| compound | symmetry | measured | method | remark | result |
|---|---|---|---|---|---|
| Ti₂ZrMgN | #123 | - | r2SCAN | - | bulk resistivity times mean free path along the axis where the product is largest 17.7 ×10⁻¹⁶ Ω m² |
| CsPtHF₆ | #5 | - | r2SCAN | - | formation energy -1.96 eV/atom |
| Ag₆CaSr₅ | #71 | - | r2SCAN | - | calcium electric field gradient (V_zz) 0.33 ×10²¹ V/m²; quadrupole asymmetry parameter for calcium 0.14; magnitude of C_Q(Ca) 0.322 MHz; highest pure quadrupole resonance frequency of calcium 0.069 MHz |
| VK₃O₃S | #11 | - | r2SCAN shifted to the HSE06 gap | - | refractive index in the long-wavelength limit 1.81; high-frequency dielectric constant ε_∞ 3.28; n(589 nm) 1.86; long-wavelength birefringence 0.085; birefringence at 589 nm 0.119; Abbe number 21 |
| UOAt | P4/nmm | - | r2SCAN+rVV10 | - | energy separation between the spin-up and spin-down valence band maxima 2.68 eV; spin splitting between the conduction band edges 0.31 eV |
| TiCr₂Sr₃O₉ | #5 | - | r2SCAN+U | - | distance between the nearest chromium and oxygen atoms 1.87 Å; distance between the nearest titanium and oxygen atoms 1.92 Å; distance between the nearest strontium and oxygen atoms 2.69 Å |
| cobalt orthogermanate | #166 | Co2GeO4 (Fd-3m): bulk modulus = 192 GPa | r2SCAN+U | - | G-modulus 77.4 GPa; Young's modulus (Y) 205 GPa; lateral contraction ratio ν 0.33; ρ_calc 5.84 g/cm3; bulk modulus 196 GPa; universal anisotropic index 0.06 |
| Au2SeS | Cm | - | r2SCAN+rVV10 | - | bulk modulus 33 GPa |
| Al₃PdNiCoZr₃ | #174 | - | r2SCAN | - | formation energy -0.69 eV/atom |
| NpGa₂TlBr₆ | #14 | - | r2SCAN+U | - | mean Bader charge on thallium atoms 0.72 e; mean Bader charge on gallium atoms 0.69 e; mean Bader charge on neptunium atoms 1.99 e; mean Bader charge on bromine atoms -0.68 e |
| Sr3MgSi2O8 | C2/c | - | r2SCAN | - | Si 3p orbital occupancy per atom 0.9; centroid of the occupied Si 3p PDOS (E_VBM = 0) -3.51 eV; O 2p orbital occupancy per atom 5.3; centroid of the occupied O 2p PDOS (E_VBM = 0) -2.02 eV |
| GeIrS₃ | #11 | - | HSE06 | - | theoretical VBM–CBM gap 0.00 eV |
| Zn₄Zr | #74 | - | r2SCAN | - | absorptive part of the interband relative permittivity at 0.5 eV 56; absorptive part of the interband relative permittivity at 0.75 eV 36; absorptive part of the interband relative permittivity at 1 eV 33; absorptive part of the interband relative permittivity at 1.25 eV 27; absorptive part of the interband relative permittivity at 1.5 eV 28; absorptive part of the interband relative permittivity at 2 eV 20 |
| Ti₃Nd₂O₈Cl₂ | #60 | - | r2SCAN | - | average atomic basin volume of neodymium from Bader analysis 16.6 Å3; average atomic basin volume of titanium from Bader analysis 7.0 Å3; average atomic basin volume of oxygen from Bader analysis 13.7 Å3; average atomic basin volume of chlorine from Bader analysis 25.9 Å3 |
| Sc₂YAs | #63 | - | r2SCAN | - | volume dependence of the magnetic moment, ∂ln m/∂ln V 1.21; bulk modulus 71.9 GPa |
| FeNiPt4Ga2 | P4/mmm | - | r2SCAN+SOC | - | magnetocrystalline anisotropy constant 6.65 MJ/m³; magnetocrystalline anisotropy (MCA) 2.3 meV per magnetic atom; magnetocrystalline anisotropy field μ₀H_A 60 T; hardness parameter κ 10.43; upper limit of the energy product 15 kJ/m³; magnetic polarization J (spin only) 0.28 T |
| Cs2RhBr5 | I4mm | - | r2SCAN+rVV10 | - | m_e* (DOS) 1.0 m_e; conduction-band effective DOS at 300 K 2.6e+19 cm⁻³; energy offset of the second conduction band from the first 1.54 eV; effective hole mass 8.3 m_e; valence band DOS mass 14 m_e; valence band effective density of states N_v at 300 K 1.4e+21 cm⁻³ |
| Zr6Co5Ni | Immm | - | r2SCAN | - | average atomic basin volume of zirconium from Bader analysis 14.5 Å3; average atomic basin volume of cobalt from Bader analysis 18.6 Å3; average atomic basin volume of nickel from Bader analysis 18.3 Å3 |
| Ir₂RhLa | #166 | - | r2SCAN | - | DOS(E_F) (with SOC) 0.82 per eV per atom; atomisation energy per atom including spin-orbit effects 6.08 eV/atom |
| Al₃CuCo₂Zr₃ | #189 | - | r2SCAN | - | bare Drude plasma energy 2.33 eV; unscreened plasma energy (minimum over polarisation directions) 1.11 eV; lowest volume plasmon energy E_p 16.53 eV; absorptance averaged over the solar spectrum in the opaque limit 42 %; daylight transmission at 10 nm thickness 16 %; width of the hyperbolic region 0.08 eV |
| Pt₃Ni₂ | #2 | - | r2SCAN | - | density of states at the Fermi level 0.83 per eV per atom |
| 3R-RhAgO₂ | - | - | r2SCAN | - | Ag 4d orbital occupancy per atom 9.7; centroid of the occupied Ag 4d PDOS (E_VBM = 0) -3.86 eV; Rh 4d orbital occupancy per atom 7.3; centroid of the occupied Rh 4d PDOS (E_VBM = 0) -2.32 eV; O 2p orbital occupancy per atom 4.9; centroid of the occupied O 2p PDOS (E_VBM = 0) -4.93 eV |
| AlInCa₂S₅ | #36 | - | r2SCAN | - | second-order elastic constant C44 26.7 GPa; second-order elastic constant C55 33.7 GPa; second-order elastic constant C66 31.1 GPa |
| Sn₂Au₄Y | #166 | - | r2SCAN | - | bulk resistivity times mean free path along the axis where the product is largest 18.6 ×10⁻¹⁶ Ω m² |
| Ni₇Co | #187 | - | r2SCAN | - | mean Bader charge on cobalt atoms 0.21 e; mean Bader charge on nickel atoms -0.03 e |
| Co₂NiAgF₈ | #65 | - | r2SCAN+U | - | electron effective mass 2.00 m_e |
| AlNi₂P | #14 | - | HSE06 | - | theoretical VBM–CBM gap 0.00 eV |
| K3MgNi2F9 | P-3m1 | - | HSE06 | - | theoretical VBM–CBM gap 6.47 eV |
| Zr₂BS | #166 | - | r2SCAN | - | CIELAB lightness L* 71; CIELAB a* -1; yellowness (b*) -2; chroma (C*_ab) 2 |
| Zn₃Ti₂Zr₃ | #71 | - | r2SCAN | metallic, and in good metals electrons carry most of the heat | Pugh's ductility index (B/G) 2.47; longitudinal acoustic velocity 5.15 km/s; S-wave velocity V_S 2.64 km/s; mean sound speed 2.95 km/s; θ_D 334 K; theoretical minimum κ_L 0.84 W/(m·K) |
| InSc₂C MAX phase | - | - | r2SCAN | - | density of states at the Fermi level 0.26 per eV per atom |
| CuRhBaSb₂ | #129 | - | r2SCAN | - | wavelength of the reflectance dip 550 nm; minimum reflectance of the dip 40 % |